The (110) face of cubic carbon (space group Fd-3m) (7.5 Å film, hydrogen-capped) was studied in HSE06@PBE, where its IP equals 3.8 eV.
The (100) face of tetragonal Ag1 Br1 Cl3 Li3 (space group I4mm) (10.3 Å film) was studied in HSE06@PBE, where its computed minimum direct band gap equals 4.911 eV.
Within vdW-DF-C09, the (100) face of Rh2O3(II)-type indium oxide (11.9 Å film) (remark: doubtful: it includes the strain energy of another functional's geometry) is found to have a surface energy of 1.5 J m-2.
Within PET-OMat-S (machine-learned potential), the (010) face of orthorhombic Mo1 W1 (space group Imma) (4.4 Å film) is found to have a surface energy of 2.9 J m-2.